Simulation summary

Cs2RbRuF6 (space group Fm-3m, no. 225) was studied in DFT-r2SCAN, where its energy above hull equals 0.0 meV/atom, its cohesive energy equals 4.00 eV/atom and its density equals 4.69 g/cm³.
GdBiTe3 (space group R3m) was studied in r2SCAN+rVV10, where its energy above hull equals 30 meV/atom, its cohesive energy equals 3.80 eV/atom, its density equals 7.13 g/cm³ and its formation energy with spin-orbit coupling equals -0.888 eV/atom.
Within DFT-r2SCAN, La2TiAu3Al4 (space group P-4m2, no. 115) is found to have a nearest neighbours (Au–Al) of 2.58 Å, a nearest neighbours (Ti–Al) of 2.68 Å and a nearest neighbours (La–Al) of 3.31 Å.
Gd(SH)2Br (space group P21/m, no. 11) was studied in r2SCAN+rVV10, where its electron mass (along b) equals 0.46 m_e, its electron mass (at 18° from a) equals 1.0 m_e and its electron mass (at 18° from the normal to the ab plane) equals 1.5 m_e.